Calculated properties

Within r²SCAN, interstitial H in amorphous Sn-Zn-O with an Sn/Zn atomic ratio of 1/1 (defect charge -1, H bridging Zn and Sn at 1.65 and 2.06 Å respectively, H to nearest O 2.40 Å) (remark: a learned potential made the glass; this method's wavenumbers just missed their lab check) is found to have a highest harmonic wavenumber of H of 1555 cm-1 and a Bader charge of H of -0.47 e.